DFT results

1. WTiO5 (Pmc21): DFT-PBE (remark: doubtful) orientationally averaged effective hole mass (harmonic average) 3.874 mₑ
2. WZrO5 (I4mm), on the lattice of TiWO5: DFT-PBE (remark: doubtful) orientationally averaged effective hole mass (harmonic average) 1.501 mₑ
3. B6N5P (Cm), +2.4% biaxial strain in the (001) plane, other dimensions held: GFN1-xTB (tight binding) orientationally averaged effective hole mass (harmonic average) 0.612 mₑ, E_strain 19.28 meV/atom, half-trace of the in-plane stress tensor (compression negative) 17.59 GPa
4. InGa4AlAs6 (P3m1): DFT-PBEsol (remark: doubtful: the gap is so narrow that the bands may be inverted) orientationally averaged effective hole mass (harmonic average) 0.088 mₑ
5. half-Heusler CoZrSb (F-43m): WC orientationally averaged effective hole mass (harmonic average) 1.259 mₑ
6. Y2InN3 (P-3m1): DFT-PBEsol (remark: doubtful) orientationally averaged effective hole mass (harmonic average) 0.550 mₑ
7. MnTiBa2O6 (Fm-3m): PBEsol+U (remark: not the ground state; doubtful) orientationally averaged effective hole mass (harmonic average) 1.052 mₑ
8. AlNbC2 (P63mc): DFT-PBEsol (remark: doubtful: the gap is so narrow that the bands may be inverted) orientationally averaged effective hole mass (harmonic average) 0.548 mₑ
9. Mg4SrBaAs4 (P-3m1): GLLB-SC orientationally averaged effective hole mass (harmonic average) 0.332 mₑ
10. BiKO2 (R-3m), at 2.5 GPa: DFT-PBEsol (remark: doubtful) orientationally averaged effective hole mass (harmonic average) 2.039 mₑ
11. Ag2NaPS4 (P-421m): DFT (LDA) (remark: doubtful) orientationally averaged effective hole mass (harmonic average) 1.179 mₑ
12. GaPO4 (I-4), +2.4% uniaxial strain along [110]: rSCAN (remark: doubtful) orientationally averaged effective hole mass (harmonic average) 4.835 mₑ
13. AlY2ScN4 (P-42m): DFT-PBE orientationally averaged effective hole mass (harmonic average) 1.251 mₑ, Voigt–Reuss–Hill shear modulus 37.25 GPa, Hill-averaged Young's modulus 102.0 GPa, second-order elastic constant C11 171.6 GPa, second-order elastic constant C12 108.8 GPa
14. MoW2O9 (Cmmm), +2% biaxial strain in the (001) plane: DFT-PBEsol (remark: doubtful: the gap is so narrow that the bands may be inverted) orientationally averaged effective hole mass (harmonic average) 1.888 mₑ
15. ordered Mg0.5Zn0.5O (Pmc21), +1.6% uniaxial strain along [100], other dimensions held: DFT-r2SCAN (remark: doubtful) orientationally averaged effective hole mass (harmonic average) 1.166 mₑ
16. ordered ZnSe0.4Te0.6 (R3m), -1% biaxial strain in the (10-10) plane: DFT-PBE orientationally averaged effective hole mass (harmonic average) 0.200 mₑ, E_strain 1.765 meV/atom, half-trace of the in-plane stress tensor (compression negative) -0.925 GPa